Within MACE-MPA-0 (machine-learned potential), epsilon-iron monosilicide [P213] is found to have a volume per atom of 11 Å³/atom.